Calculated properties

| Formula | Space group | System | Method | Vacuum work function [eV] |
|---|---|---|---|---|
| Sr2PdAg | Fm-3m | (110) surface, 13.2 Å slab | rev-vdW-DF2 | 2.80 |
| Cr2Pt6B | Fm-3m | (111) surface, 9.2 Å slab | DFT (PBEsol) | 5.55 |
| Ca4Pd2N | I4/mmm | (100) surface, 7.0 Å slab | rev-vdW-DF2 | 3.02 |
| Sc3Pt2In | P4/mmm | (101) surface, 9.4 Å slab | r2SCAN+SOC | 3.84 |
| TiVSn | I4/mmm | (001) surface, 14.3 Å slab | DFT (LDA) | 4.05 |
| La2Co2Ge2N | C2/m | (010) surface, 5.9 Å slab | DFT (PBEsol) | 3.64 |
| RhSbSe4 | - | arsenic on the selenium site (As_Se) (next to 1 Rh and 2 Sb) in a sheet, 1 out of 24 | DFT (PBEsol) | 5.53 |
| Ir3Ni | - | film, in (100) orientation,, t ≈ 8 Å, outermost Ir atoms replaced with Pt | DFT (PBEsol) | 5.43 |